Simulation summary

Task: estimate the DFT (PBEsol) result for ordered PdGe₀.₂₅Si₀.₇₅ (space group Pm).
Answer: density ρ 8.135 g/cm^3, ⟨d_NN⟩ 2.444 Å, a-axis lattice constant 5.621 Å, b 3.446 Å, lattice parameter c 6.139 Å and β (conventional cell) 90.06 degrees

Q: What does DFT (PBEsol) give for cristobalite-type GeO₂ (space group P4₁2₁2)?
A: The density ρ is 3.930 g/cm^3, the ⟨d_NN⟩ is 1.752 Å, the a-axis lattice constant is 4.966 Å, the lattice parameter c is 7.171 Å and the min. NN distance for Ge is 1.752 Å.
Measurements on GeO2 (P41212) find a = 4.99, c = 7.06 Å (α-cristobalite type). Measurements on GeO2 (phase not stated) find a density of 4.228 g/cm³ (given as specific gravity).

Task: estimate the DFT (PBEsol) result for InTe3 (space group R3m).
Answer: density ρ 6.982 g/cm^3, ⟨d_NN⟩ 3.044 Å, a-axis lattice constant 4.126 Å, lattice parameter c 24.08 Å and mean distance d_avg of the 6 nearest atoms from the In site 3.009 Å

Task: estimate the PBE+D3(BJ) result for TaAsCl (space group P6̄m2) (P-6m2 order with 0% unlike pairs).
Answer: density ρ 8.691 g/cm^3, ⟨d_NN⟩ 2.577 Å, a-axis lattice constant 3.233 Å and lattice parameter c 24.59 Å